Computed values

compound; symmetry; theory; result
CuHf36P17Sn18; P-3m1; r2SCAN; "density 10.30 g/cm³; energy above competing phases 73 meV/atom; cohesive energy 5.70 eV/atom; states at Fermi level 0.62 per eV per atom"
HfHgS2; P2/m; HSE06; calculated band gap 0.00 eV